Calculated properties

- Rb2Pt (Fm-3m): LDA volume 35.9 Å³/atom
- B2 HfNi (Pm-3m): r²SCAN+rVV10 volume 15.6 Å³/atom